Formula; Symmetry; measured; Method; Result
SrTiO3; Imma; SrTiO3 (isometric, Pm-3m): density 5.13 g/cm³ (single crystal); DFT-PBE; "ρ 4.984 g/cm^3; average distance from each atom to its closest neighbor 2.106 angstrom; lattice parameter a 5.570 angstrom; b-axis length 7.869 angstrom; cell length c 5.580 angstrom; average Ti-site bond length (6 nearest neighbors) 1.974 angstrom"
KScHf2O6; Amm2; -; DFT-PBEsol; "ρ 6.585 g/cm^3; average distance from each atom to its closest neighbor 2.081 angstrom; lattice parameter a 8.130 angstrom; b-axis length 5.642 angstrom; cell length c 5.904 angstrom; average Sc-site bond length (11 nearest neighbors) 2.685 angstrom"
Zn2AuPd4Sc; R-3m, #166; -; DFT-PBE; "ρ 10.42 g/cm^3; average distance from each atom to its closest neighbor 2.700 angstrom; lattice parameter a 4.463 angstrom; cell length c 22.12 angstrom; average Sc-site bond length (8 nearest neighbors) 2.714 angstrom"
HfCuLi2NaSe4; P-42m, #111; -; DFT-PBE; "ρ 4.106 g/cm^3; average distance from each atom to its closest neighbor 2.593 angstrom; lattice parameter a 6.409 angstrom; cell length c 5.857 angstrom; average Hf-site bond length (4 nearest neighbors) 2.505 angstrom"
Ge2CO2; I-4m2, #119; -; PBE+D3(BJ); "ρ 5.128 g/cm^3; average distance from each atom to its closest neighbor 1.854 angstrom; lattice parameter a 3.139 angstrom; cell length c 12.44 angstrom; average Ge-site bond length (4 nearest neighbors) 1.889 angstrom"
TaSbSe5; I4mm; -; DFT-PBEsol; "ρ 3.702 g/cm^3; average distance from each atom to its closest neighbor 2.488 angstrom; lattice parameter a 6.502 angstrom; cell length c 14.80 angstrom; average Sb-site bond length (5 nearest neighbors) 2.787 angstrom"
Zn2PbSn; Pm; -; DFT-PBE; "ρ 8.196 g/cm^3; average distance from each atom to its closest neighbor 2.797 angstrom; lattice parameter a 4.165 angstrom; b-axis length 4.176 angstrom; cell length c 5.679 angstrom; lattice parameter β (conventional cell) 110.5 degrees"
tin disulfide (SnS2); I-42d, #122; SnS2 (P-3m1): density 4.5 g/cm³ (288 to 298 K); PBE+D3(BJ); "ρ 3.842 g/cm^3; average distance from each atom to its closest neighbor 2.421 angstrom; lattice parameter a 5.489 angstrom; cell length c 10.49 angstrom; shortest interatomic distance involving Sn 2.421 angstrom"